First-principles data

crystal, system, theory, remark, result
HI adsorbed on α-cristobalite SiO2(101) with 4.9 single silanols per nm², "coverage 0.61 per nm², intact", r2SCAN+rVV10, -, net Bader charge of the adsorbate 0.01 e; vacuum energy level shift on adsorption 0.02 eV
SiClCH2CHCH2(ads) on NiSi2(111) with Si termination, -, rev-vdW-DF2, -, net Bader charge of the adsorbate -1.00 e; change in work function due to adsorption of one adsorbate per 1.15 nm² -0.18 eV; highest unscaled harmonic adsorbate frequency ω_max 2974 cm-1
N2 adsorbed on Ir(211) with an F precoverage of 11.0 nm⁻², cell cross-section 1.09 nm^2, rev-vdW-DF2, "the layer rearranges into a higher form than its reference, and a lower one may exist", net Bader charge of the adsorbate 0.00 e; adsorption-induced work function change -0.16 eV; highest unscaled harmonic adsorbate frequency ω_max 2239 cm-1
"H2S adsorbed on fluorinated monoclinic HfO2(-111), with 18.3 F per nm²", "coverage 0.76 per nm², intact", r2SCAN+rVV10, "the surface is metastable, as it has a lower form; a bond of the surface opens", net Bader charge of the adsorbate 0.13 e; vacuum energy level shift on adsorption -0.27 eV